| compound | space group | system | method | remark | result |
|---|---|---|---|---|---|
| rhombohedral Al5Ga2Sb7 | #160 | Pb_Al defect (site 3 of 5), with 20% lead | PBEsol | doubtful | net μ_spin per cell 0.225 μB; maximum local spin moment 0.042 μB |
| tavorite-type FFeO4S | #15 | N_O defect (site 1 of 2), 1 in every 16 substituted | LDA+U | not the ground state | net μ_spin per cell 19 μB; maximum local spin moment 4.229 μB |
| hexagonal AlCa3Na3Sb4 | #186 | Lu_Ca defect, 1 in every 12 substituted | r2SCAN+D3(BJ)-ATM | doubtful | net μ_spin per cell 0.500 μB; maximum local spin moment 0.105 μB |
| perovskite GaO3Y | - | Sr_Y defect, 1 in every 8 substituted | r2SCAN+rVV10 | - | net μ_spin per cell 1 μB; maximum local spin moment 0.179 μB |
| orthorhombic CrPd6Zn | #47 | Ni_Pd defect (next to 2 Cr, 8 Pd and 2 Zn), 1 in every 24 substituted | PBEsol | doubtful | net μ_spin per cell 0.283 μB |
| rhombohedral ordered Cs2S0.5Se0.5 | #166 | N_S defect, 1 in every 4 substituted | PBEsol+SOC | - | net μ_spin per cell 1 μB; maximum local spin moment 0.626 μB; largest single-atom μ_orb (magnitude) 0.001 μB |
| Ga2S3 | - | Zn_Ga defect (6-fold site) in a sheet, 1 in every 16 substituted | PBEsol | doubtful | net μ_spin per cell 0.141 μB; maximum local spin moment 0.017 μB |
| Rb2CrH5 | P4/mmm | Co substituting for Cr, 1 in 4 | vdW-DF2 | not the ground state | net μ_spin per cell 9 μB; maximum local spin moment 2.889 μB |
| monoclinic Gd2O7Si2 | #12 | V_O[0] defect (site 3 of 3), 33-site supercell | r²SCAN | - | net μ_spin per cell 42 μB; maximum local spin moment 6.756 μB |
| Mg2PN3 | Cmc21 | Nb substituting for Mg, 1 in 12 | r2SCAN+rVV10 | - | net μ_spin per cell 3 μB; maximum local spin moment 1.411 μB |
| triclinic AsBiNiO5 | #2 | V_Bi[0] defect, 32-site supercell | PBEsol | doubtful: the moment doesn't fit the electron count, so bands are partly filled on this k-mesh | net μ_spin per cell 5.593 μB; maximum local spin moment 1.488 μB |
| orthorhombic BaCu3O4 | #65 | Lu_Ba defect, 1 in every 4 substituted | r2SCAN+D3(BJ) | doubtful: the moment doesn't fit the electron count, so bands are partly filled on this k-mesh | net μ_spin per cell 3.902 μB; maximum local spin moment 0.558 μB |
| orthorhombic GeO8Ti2Zr | #35 | V_Ti[0] defect (site 1 of 2), 48-site supercell | r²SCAN | - | net μ_spin per cell 2 μB; maximum local spin moment 0.724 μB |
| cubic BaO3Zr | #221 | Li_Zr defect, 1 in every 8 substituted | HISS | doubtful | net μ_spin per cell 2.998 μB |
| monoclinic O4Sn3 | #14 | Ir_Sn defect (6-fold site), 1 in every 12 substituted | MS0 | - | net μ_spin per cell 0.999 μB; maximum local spin moment 0.683 μB |
| LiNbO3-type LiO3Ta | - | Ga_Li defect, 1 in every 8 substituted | PBEsol | doubtful: the moment doesn't fit the electron count, so bands are partly filled on this k-mesh | net μ_spin per cell 0.684 μB; maximum local spin moment 0.051 μB |
| trigonal Ba3Nb2O9Sr | #164 | H_O defect (6-fold site), 1 in every 18 substituted | LDA | doubtful | net μ_spin per cell 0.315 μB; maximum local spin moment 0.088 μB |
| monoclinic B2Ba2O6Sr | #12 | Li_i[0] defect, 33-site supercell | r²SCAN | - | net μ_spin per cell 1 μB; maximum local spin moment 0.065 μB |
| orthorhombic Br4NaTl3 | #65 | Te_Br defect (next to 2 Na and 4 Tl), with 25% tellurium | WC | doubtful | net μ_spin per cell 0.324 μB; maximum local spin moment 0.084 μB |
| orthorhombic CuGeO3 | Pmma | Cd substituting for Ge, 1 in 6 | LDA | not the ground state | net μ_spin per cell 4.017 μB; maximum local spin moment 0.584 μB |
| tugtupite (AlBeClNa4O12Si4) | - | Cd_Na defect, 1 in every 8 substituted | r2SCAN+D3(BJ) | - | net μ_spin per cell 1 μB; maximum local spin moment 0.241 μB |
| CoC4N2H4Cl2 | - | As_C defect in a sheet, 1 in every 8 substituted | HLE17 | doubtful: the moment doesn't fit the electron count, so bands are partly filled on this k-mesh | net μ_spin per cell 2.42 μB; maximum local spin moment 1.124 μB |
| MgMnO2 | C2/m | neutral Li interstitial, 32-atom cell | r²SCAN | doubtful: the moment doesn't fit the electron count, so bands are partly filled on this k-mesh | net μ_spin per cell 0.806 μB; maximum local spin moment 4.342 μB |
| rhombohedral CaNi4O8 | #166 | N_O defect (site 1 of 2), 1 in every 16 substituted | r²SCAN | - | net μ_spin per cell 3 μB; maximum local spin moment 1.633 μB |
| tetragonal Cd2Se4Sn | #121 | Au_Cd defect, 1 in every 10 substituted | LDA | - | net μ_spin per cell 0.999 μB; maximum local spin moment 0.194 μB |
| Be2CuGaSe4 | I-42m | Co substituting for Cu, 1 in 4 | DD-r2SCANH | - | net μ_spin per cell 2 μB; maximum local spin moment 1.923 μB |
| tetragonal F7NiRb3 | #127 | V_Rb[0] defect (10-fold site), 44-site supercell | PBEsol | - | net μ_spin per cell 1 μB; maximum local spin moment 0.237 μB |
| chalcopyrite CuGaS2 | #122 | Au_Ga defect, 1 in every 8 substituted | PBEsol | doubtful | net μ_spin per cell 0.478 μB; maximum local spin moment 0.038 μB |
| thortveitite-type As2Ca2O7 | #12 | Sn_As defect, 1 in every 6 substituted | r²SCAN | - | net μ_spin per cell 1 μB; maximum local spin moment 0.774 μB |
| monoclinic HO2RbS | #12 | F_O defect (site 2 of 3), 1 in every 16 substituted | PBEsol | - | net μ_spin per cell 1 μB; maximum local spin moment 0.180 μB |
| BiSiTe3 | - | Ge_Bi defect in a sheet, 1 in every 6 substituted | LDA | doubtful | net μ_spin per cell 0.067 μB; maximum local spin moment 0.008 μB |
| triclinic Br2I2Zr | #2 | Ta_Zr defect, 1 in every 6 substituted | r2SCAN+rVV10 | - | net μ_spin per cell 1 μB; maximum local spin moment 0.633 μB |